Task: estimate the RPBE-D3//r2SCAN+rVV10 result for CF2 adsorbed on amorphous SiO2 with 2.1 OSiMe3 and 2.1 OH per nm² (coverage 0.69 per nm², intact) (remark: not checked against measurements; one small patch, and a learned potential made the glass; the surface is metastable, as it has a lower form; at best metastable, as a reacted form is lower in r2SCAN+rVV10).
Answer: Ead (negative values indicate attraction to the surface) -0.16 eV